Formula; Symmetry; Theory; Remark; Highest zone-center phonon [cm-1]
tetragonal BaLi4Pt2; #139; HSE06 hybrid DFT; without LO-TO splitting; 423